Calculated properties

Task: estimate the HSE result for the phosphorus–magnesium complex (P_N–Mg_Ga) in hexagonal GaN (charge 0, spin 1/2, about C3v symmetry, nucleus: Ga with 4 N at 1.93 to 1.98 Å, 4.92 Å from the atom with the most spin, mean of 3 alike).
Answer: ⁶⁹Ga nuclear quadrupole coupling eQV_zz/h 9.24 MHz, η_Q 0.55, spin density integrated over the atom's Voronoi cell 0.003 electrons, PAW-sphere p spin population of the atom 0.003 electrons and d-projected spin magnetization within the atom's PAW sphere 0.002 electrons